First-principles data

LaCu2In3 [P6/mmm, no. 191] | PBEsol | ρ: 8.121 g cm⁻³ | mean NN distance: 2.813 Å | a-axis lattice constant: 5.848 Å | c lattice constant: 4.215 Å | average distance from the In site to its 8 nearest neighbors: 2.812 Å
SrMg2Al2 [I4/mmm, no. 139] | PBEsol | ρ: 2.540 g cm⁻³ | mean NN distance: 2.935 Å | a-axis lattice constant: 4.433 Å | c lattice constant: 12.66 Å | average distance from the Al site to its 4 nearest neighbors: 2.805 Å
Rb2Na2MgZn3As4 [Fmm2, no. 42] | HSE06 | ρ: 3.991 g cm⁻³ | mean NN distance: 2.810 Å | a-axis lattice constant: 8.551 Å | unit-cell parameter b: 8.622 Å | c lattice constant: 16.64 Å | mean interatomic distance between magnesium and its 4 nearest neighbouring atoms: 2.658 Å
CsAgHfF6 [P312, no. 149] | r2SCAN | ρ: 4.475 g cm⁻³ | mean NN distance: 2.171 Å | a-axis lattice constant: 6.136 Å | average distance from the Cs site to its 6 nearest neighbors: 3.023 Å
HfZrGe2 [Pm, no. 6] | r2SCAN | ρ: 9.343 g cm⁻³ | mean NN distance: 2.672 Å | mean interatomic distance between zirconium and its 7 nearest neighbouring atoms: 2.821 Å | mean interatomic distance between hafnium and its 7 nearest neighbouring atoms: 2.821 Å
V6C3N2 [C2/m] | r2SCAN | ρ: 5.868 g cm⁻³ | mean NN distance: 1.964 Å | a-axis lattice constant: 5.048 Å | unit-cell parameter b: 8.775 Å | c lattice constant: 5.018 Å | interaxial angle β in the conventional cell: 109.7 °
Ta3Nb3As3SbP2 [C2, no. 5] | r2SCAN | ρ: 9.696 g cm⁻³ | mean NN distance: 2.564 Å | a-axis lattice constant: 4.904 Å | unit-cell parameter b: 11.72 Å | c lattice constant: 7.729 Å | interaxial angle β in the conventional cell: 108.5 °
CsAgCaH4 [I4mm, no. 107] | PBEsol | ρ: 3.563 g cm⁻³ | mean NN distance: 2.152 Å | a-axis lattice constant: 3.991 Å | c lattice constant: 16.67 Å | average distance from the Ag site to its 9 nearest neighbors: 3.174 Å